With MACE-MPA-0 (machine-learned potential), we obtain for the (11-20) surface of Si2CGe in R3m (6.7 Å film) a surface energy of 0.73 J/m2.
With SevenNet-0 (machine-learned potential), we obtain for the (001) surface of alpha-Sr2VO4 in I4/mmm (12.6 Å film) a surface energy of 0.60 J/m2.
With SevenNet-0 (machine-learned potential), we obtain for the (100) surface of In2TeS in Pmn21 (8.4 Å film) a surface energy of 0.04 J/m2.
With PBE+D3(BJ), we obtain for a (11-20)-oriented rhombohedral ordered Mg0.5Cd0.25Zn0.25O surface in R-3m (film 7.7 angstroms in thickness) (remark: doubtful: it includes the strain energy of another functional's geometry) a surface energy of 2.02 J/m2.
With DFT (PBEsol), we obtain for the (110) surface of NiCuO4 in Imma (4.0 Å film) a surface energy of 0.82 J/m2.
Calculations on a (001)-oriented rock-salt lutetium(III) nitride surface (film 9.4 angstroms in thickness) with MACE-MPA-0 (machine-learned potential) yield a surface energy of 1.12 J/m2.
Calculations on the (001) surface of GeO2 in I41/amd (9.1 Å film) with RPBE (remark: doubtful: it includes the strain energy of another functional's geometry) yield a surface energy of 1.40 J/m2.
With PET-OMAD-S (machine-learned potential), we obtain for a (010)-oriented orthorhombic Pt3Au2Ag surface in Amm2 (film 4.2 angstroms in thickness) a surface energy of 1.75 J/m2.